compound & space group & method & result \\
\hline
VRh & I4$_1$/amd & r2SCAN meta-GGA & ρ 9.43 g cm⁻³; E$_{hull}$ (compound itself excluded from the hull) 105 meV/atom; cohesive energy per atom 5.39 eV per atom; density of states at the Fermi level 0.80 per eV per atom \\
Co$_2$Ti$_4$N$_3$ & P4/mmm & DFT (PBEsol) & ρ 6.34 g cm⁻³; E$_{hull}$ (compound itself excluded from the hull) 42 meV/atom; density of states at the Fermi level 0.50 per eV per atom \\
FeGaGe2 & P-3m1 & r2SCAN meta-GGA & ρ 6.68 g cm⁻³; E$_{hull}$ (compound itself excluded from the hull) 184 meV/atom; cohesive energy per atom 3.69 eV per atom; density of states at the Fermi level 0.49 per eV per atom \\
Ta$_4$Ir$_5$As$_5$ & I$\bar{4}$ & DFT (PBEsol) & ρ 13.02 g cm⁻³; E$_{hull}$ (compound itself excluded from the hull) 205 meV/atom \\